Simulation summary

Formula & Case & Theory & Remark & Initial-state O 1s core-level binding energy shift relative to the O average in the defect-free film [eV] & O 1s BE shift (initial state only, same atom, defective minus pristine) [eV] \\
\hline
amorphous InGaZnO4 (cooled at 3 K/ps) & O atom (bonded to 1 In, 1 Ga and 1 Zn; 3.14 Å from the defect) at an O vacancy (charge 0; the missing O was bonded to 3 In; nearest metals In at 1.9 Å, In at 2.0 Å, In at 2.1 Å, Zn at 2.9 Å and Ga at 3.4 Å) & r2SCAN & not checked against measurements; a learned potential made the glass; with the core hole its sign may differ & -0.25 & 0.05 \\
In-Ga-Zn oxide (amorphous, 1:1:2 metal atomic ratio) & O atom (bonded to 2 In and 2 Zn; 2.90 Å from the defect) at an O vacancy (charge 0; the missing O was bonded to 1 In, 1 Ga and 2 Zn; nearest metals Zn at 1.6 Å, Zn at 1.7 Å, In at 2.1 Å, Ga at 2.9 Å and Ga at 3.7 Å) & r2SCAN & not checked against measurements; a learned potential made the glass; includes a lasting rearrangement of the glass; with the core hole its sign may differ & -0.07 & 0.12 \\
In-Ga-Zn oxide (amorphous, 4:2:3 metal atomic ratio) & O atom (bonded to 3 In and 1 Ga; 3.65 Å from the defect) at an O vacancy holding two H (charge +2; as one H on metal and a hydroxyl; the missing O was bonded to 3 In; nearest metals In at 2.1 Å, In at 2.5 Å, Zn at 2.8 Å, In at 2.9 Å and Zn at 3.4 Å) & r2SCAN & not checked against measurements; a learned potential made the glass; without the cell's charged background, about 0.2 eV higher per unit of positive charge; with the core hole its sign may differ & 0.06 & -0.21 \\
In-Ga-Zn oxide (amorphous, 1:1:4 metal atomic ratio) & O atom (bonded to 1 Ga and 2 Zn; to 1 In, 1 Ga and 2 Zn without the defect; 2.44 Å from the defect) at an O vacancy (charge +2; the missing O was bonded to 4 Zn; nearest metals Zn at 2.0 Å, Zn at 2.1 Å, Zn at 2.2 Å, Zn at 2.8 Å and Zn at 3.3 Å) & r2SCAN & not checked against measurements; a learned potential made the glass; without the cell's charged background, about 0.2 eV higher per unit of positive charge; with the core hole its sign may differ & 0.34 & 0.18 \\
In-Ga-Zn oxide (amorphous, 2:1:1 metal atomic ratio) & O atom (bonded to 4 In; 3.64 Å from the defect) at an O vacancy (charge 0; the missing O was bonded to 1 In and 2 Ga; nearest metals Ga at 1.6 Å, Ga at 1.6 Å, In at 2.1 Å, Zn at 3.2 Å and In at 3.2 Å) & r2SCAN & not checked against measurements; a learned potential made the glass; with the core hole its sign may differ & 0.05 & -0.03 \\
In-Ga-Zn oxide (amorphous, 3:1:2 metal atomic ratio) & O atom (bonded to 4 In; 3.48 Å from the defect) at interstitial H (charge +1; as a hydroxyl; nearest metals Zn at 2.3 Å, Zn at 2.4 Å, In at 2.6 Å, In at 2.6 Å and In at 2.8 Å) & r2SCAN & not checked against measurements; a learned potential made the glass; without the cell's charged background, about 0.2 eV higher per unit of positive charge; with the core hole its sign may differ & 0.61 & 0.30 \\
In-Ga-Zn oxide (amorphous, 10:1:1 metal atomic ratio) & O atom (bonded to 4 In; 2.93 Å from the defect) at an O vacancy holding one H (charge +1; as H on metal; the missing O was bonded to 3 In; nearest metals In at 1.9 Å, In at 2.2 Å, In at 2.8 Å, In at 3.3 Å and In at 3.6 Å) & r2SCAN & not checked against measurements; a learned potential made the glass; without the cell's charged background, about 0.2 eV higher per unit of positive charge; with the core hole its sign may differ & 0.53 & 0.30 \\
am-Ga$_2$O$_3$ & O atom (bonded to 3 Ga; 3.22 Å from the defect) at an O vacancy holding one H (charge -1; as H on metal; the missing O was bonded to 3 Ga; nearest metals Ga at 1.3 Å, Ga at 1.8 Å, Ga at 2.5 Å, Ga at 3.0 Å and Ga at 3.1 Å) & r2SCAN & not checked against measurements; a learned potential made the glass; metals trap two of the electrons, and in HSE06 such forms are almost never as stable as charge +1; without the cell's charged background, about 0.2 eV higher per unit of positive charge; with the core hole its sign may differ & 0.34 & -0.38 \\